DFT results

the appearance of F⁺ from gaseous BHF under electron impact (co-products: BH + 2 e⁻) was studied in r2SCAN-D4//ωB97X-D3(BJ) (remark: not checked against measurements), where its 0 K thermochemical threshold energy equals 24.33 eV.
Within PBE0-D3(BJ)//ωB97X-D3(BJ), the gas-phase dissociative ionization e⁻ + Ni(CO)3(NH3) → Ni(CO)3⁺ + NH3 + 2 e⁻ (remark: not checked against measurements; the double hybrid and the other functionals disagree) is found to have a 0 K thermochemical threshold energy of 8.46 eV.
Within CCSD(T)//ωB97X-D3(BJ), the gas-phase dissociative ionization e⁻ + NiCpH → NiH + Cp⁺ + 2 e⁻ (remark: not checked against measurements) is found to have a 0 K thermochemical threshold energy of 11.54 eV.
the production of SH⁻ plus YCl2 by dissociative attachment of a free electron to vapor-phase YCl2(SH) was studied in ωB97M-V//ωB97X-D3(BJ) (remark: not checked against measurements), where its 0 K thermochemical threshold energy equals 1.79 eV.
Within r2SCAN-D4//ωB97X-D3(BJ), the gas-phase dissociative ionization e⁻ + P(vinyl)2 → P(vinyl)⁺ (rearranged) + C2H3 + 2 e⁻ (remark: not checked against measurements) is found to have a 0 K thermochemical threshold energy of 11.98 eV.
Within ωB97M-V//ωB97X-D3(BJ), dissociative electron attachment to gas-phase CHF2I yielding CHF2⁻ + I (remark: not checked against measurements) is found to have a 0 K thermochemical threshold energy of 1.43 eV.
Within B2GP-PLYP-D3(BJ)//ωB97X-D3(BJ), the gas-phase ion-pair formation e⁻ + Rh(allyl)3 → Rh(allyl)2⁺ + allyl⁻ + e⁻ (remark: not checked against measurements) is found to have a 0 K thermochemical threshold energy of 8.09 eV.
Within PBE0-D3(BJ)//ωB97X-D3(BJ), the gas-phase ion-pair dissociation e⁻ + ZrHF → ZrF⁺ + H⁻ + e⁻ (remark: not checked against measurements) is found to have a 0 K thermochemical threshold energy of 9.10 eV.
dissociative ionization of gaseous GaCl2(NSi2H6) to GaCl2⁺ + NSi2H6 + 2e⁻ by electron impact was studied in r2SCAN-D4//ωB97X-D3(BJ) (remark: not checked against measurements), where its 0 K thermochemical threshold energy equals 11.91 eV.
Within r2SCAN-D4//ωB97X-D3(BJ), the appearance of H⁺ from gaseous SbH2F under electron impact (co-products: SbHF + 2 e⁻) (remark: not checked against measurements) is found to have a 0 K thermochemical threshold energy of 16.28 eV.
Within ωB97M-V//ωB97X-D3(BJ), the gas-phase dissociative electron attachment e⁻ + Sn(iPr)(NMe2)3 → Sn(iPr)(NMe2)2 + NMe2⁻ (remark: not checked against measurements) is found to have a 0 K thermochemical threshold energy of 2.06 eV.
Within B2GP-PLYP-D3(BJ)//ωB97X-D3(BJ), the gas-phase dissociative electron attachment e⁻ + TaCl4(StBu) → TaCl4⁻ + StBu (remark: not checked against measurements; a ground state's spin is unsure) is found to have a 0 K thermochemical threshold energy of 1.22 eV.
Within PBE0-D3(BJ)//ωB97X-D3(BJ), dissociative electron attachment to gas-phase ZrF4(NH3) yielding ZrF3(NH3)⁻ + F (remark: not checked against measurements) is found to have a 0 K thermochemical threshold energy of 6.18 eV.
Within B2GP-PLYP-D3(BJ)//ωB97X-D3(BJ), the gas-phase dissociative ionization e⁻ + WF2 → WF⁺ + F + 2 e⁻ (remark: not checked against measurements; a ground state's spin is unsure) is found to have a 0 K thermochemical threshold energy of 14.47 eV.
Within r2SCAN-D4//ωB97X-D3(BJ), the gas-phase electron-impact dissociative ionization SiH2(OH2) + e⁻ → H2O⁺ + SiH2 + 2e⁻ (remark: not checked against measurements) is found to have a 0 K thermochemical threshold energy of 13.04 eV.
Within B2GP-PLYP-D3(BJ)//ωB97X-D3(BJ), the gas-phase ion-pair formation e⁻ + 2-C4F8 → CF3CFCCF3⁺ (rearranged) + F⁻ + e⁻ (parent molecule: (E)-octafluoro-2-butene) (remark: not checked against measurements) is found to have a 0 K thermochemical threshold energy of 9.81 eV.